{"formula": "Pt3Ru4(110) surface", "sg": "#139", "case": "film thickness 5.7 Å", "xc": "HSE06", "remark": "doubtful: it includes the strain energy of another functional's geometry", "surface energy σ [J/m^2]": 2.92}
{"formula": "MgSe2(001) surface", "sg": "#12", "case": "film thickness 9.7 Å", "xc": "PBEsol", "surface energy σ [J/m^2]": 0.45}
{"formula": "ordered Hg0.5Zn0.5Te(100) surface", "sg": "#31", "case": "film thickness 4.4 Å", "xc": "HSE06", "surface energy σ [J/m^2]": 0.14}
{"formula": "rutile CrO2", "sg": "P42/mnm", "case": "(100) surface, 11.0 Å film", "xc": "vdW-DF-cx", "surface energy σ [J/m^2]": 1.44}
{"formula": "Sr3CoC3N3", "sg": "P63/m", "case": "(0001) surface, 8.0 Å film", "xc": "r²SCAN", "surface energy σ [J/m^2]": 0.71}
{"formula": "Co3Fe5Pd2(101) surface", "sg": "#123", "case": "film thickness 8.1 Å", "xc": "PBEsol", "surface energy σ [J/m^2]": 2.56}
{"formula": "RbKBi2O4", "sg": "C2", "case": "(100) surface, 16.3 Å film", "xc": "HSE06", "surface energy σ [J/m^2]": 0.39}
{"formula": "LaAgF4", "sg": "P4/mmm", "case": "(101) surface, 9.9 Å film", "xc": "SG4", "remark": "doubtful: it includes the strain energy of another functional's geometry", "surface energy σ [J/m^2]": 0.31}
{"formula": "Mg3Ru", "sg": "I4/mmm", "case": "(100) surface, 6.1 Å film", "xc": "PBEsol", "remark": "doubtful: the cell's symmetry or starting geometry may have kept it from a lower structure", "surface energy σ [J/m^2]": 1.15}
{"formula": "ordered HgSe0.2Te0.8(010) surface", "sg": "#8", "case": "film thickness 4.6 Å", "xc": "PBEsol", "surface energy σ [J/m^2]": 0.13}
{"formula": "MoV(010) surface", "sg": "#59", "case": "film thickness 13.0 Å", "xc": "HSE06", "remark": "doubtful: it includes the strain energy of another functional's geometry", "surface energy σ [J/m^2]": 3.05}
{"formula": "NbTa8(110) surface", "sg": "#139", "case": "film thickness 20.9 Å", "xc": "PBEsol", "surface energy σ [J/m^2]": 2.62}